Calculated properties

W5Sn in No. 65 was studied in TM (remark: doubtful: it includes the strain energy of another functional's geometry), where its formation energy per atom equals 0.3 eV per atom.
CaBi2O4 in No. 12 was studied in LDA (remark: doubtful: it includes the strain energy of another functional's geometry), where its formation energy per atom equals -2.1 eV per atom.
Within MACE-MPA-0 (machine-learned potential), HfTiMoNi in No. 216 is found to have a formation energy per atom of -0.2 eV per atom.
La4NiPt3Sn2 in No. 8 was studied in r2SCAN, where its formation energy per atom equals -1.0 eV per atom.
Within HSE06, Pd3C in No. 182 (remark: doubtful: it includes the strain energy of another functional's geometry) is found to have a formation energy per atom of 0.1 eV per atom.
Within BEEF-vdW, Sr4RuGaO8 in No. 65 (remark: not the ground state) is found to have a formation energy per atom of -2.4 eV per atom.
Within PET-OMat-S (machine-learned potential), Ta3Nb2Ge in Cmmm is found to have a formation energy per atom of -0.1 eV per atom.
Within r²SCAN+D3(BJ)-ATM, BaScAu in No. 129 is found to have a formation energy per atom of -0.6 eV per atom.
Ca4Bi2AsPO12 in No. 8 was studied in MACE-MPA-0+D3(BJ) (machine-learned potential), where its formation energy per atom equals -2.6 eV per atom.
Within r²SCAN+rVV10, Sn2S2SeTe in No. 6 (remark: doubtful: it includes the strain energy of another functional's geometry) is found to have a formation energy per atom of -0.4 eV per atom.
Within SevenNet-0 (machine-learned potential), ordered V3As0.25P0.75 in No. 202 is found to have a formation energy per atom of -0.6 eV per atom.
Ti4FeZn in No. 123 was studied in r2SCAN (remark: doubtful: it includes the strain energy of another functional's geometry), where its formation energy per atom equals -0.1 eV per atom.
Y4P3Bi in No. 221 was studied in LAK (remark: doubtful: it includes the strain energy of another functional's geometry), where its formation energy per atom equals -1.4 eV per atom.
SbPS4 in No. 20 was studied in HSE06, where its formation energy per atom equals -0.2 eV per atom.
Within r²SCAN+SOC, TaMo8 in No. 139 (remark: doubtful: it includes the strain energy of another functional's geometry) is found to have a formation energy per atom of -0.1 eV per atom.
Within LDA, VMo in Fd-3m (remark: doubtful: it includes the strain energy of another functional's geometry) is found to have a formation energy per atom of -0.1 eV per atom.
AgZnPO4 in No. 82 was studied in SevenNet-l3i5 (machine-learned potential), where its formation energy per atom equals -1.6 eV per atom.
TiNb3C2As2 in No. 156 was studied in optB88-vdW (remark: doubtful: it includes the strain energy of another functional's geometry), where its formation energy per atom equals -0.8 eV per atom.
Within vdW-DF, CoIrCu4In6 in C2/m (remark: doubtful: it includes the strain energy of another functional's geometry) is found to have a formation energy per atom of 0.2 eV per atom.
Ca4Ag2ZnGa in R-3m was studied in WC (remark: doubtful: it includes the strain energy of another functional's geometry), where its formation energy per atom equals -0.3 eV per atom.
GeSi3C in No. 166 was studied in mBEEF (remark: doubtful: it includes the strain energy of another functional's geometry), where its formation energy per atom equals 0.4 eV per atom.
Within r2SCAN, SrCa2N2 in No. 164 is found to have a formation energy per atom of -0.8 eV per atom.
Within PBEsol, La2FeAlO6 in I4/m (remark: not the ground state) is found to have a formation energy per atom of -2.9 eV per atom.
Sr3Zn11 in No. 71 was studied in MS-PBEl (remark: doubtful: it includes the strain energy of another functional's geometry), where its formation energy per atom equals -0.2 eV per atom.